At the DFT (r2SCAN) level, CGd2O7Si (P-1, No. 2) shows a gadolinium 5d occupation number per atom of 1.1, an occupied Gd 5d band centre relative to the VBM of -3.33 eV, a gadolinium 4f occupation number per atom of 7.1, an occupied Gd 4f band centre relative to the VBM of -2.57 eV, a silicon 3p occupation number per atom of 0.9 and an occupied Si 3p band centre relative to the VBM of -4.05 eV.
At the DFT (r2SCAN) level, La2Pt3Ga2 (Cmcm) shows a ħω_p of 3.05 eV, an rms Fermi velocity ⟨v_F²⟩^(1/2) of 4.23 ×10⁵ m/s, an interconnect figure of merit ρλ of 24.6 ×10⁻¹⁶ Ω m², a minimum plasma frequency of 2.39 eV, a maximum plasma frequency of 3.68 eV and an electrical resistivity times electron mean free path (ρ·λ) for transport along the best axis of 17.9 ×10⁻¹⁶ Ω m².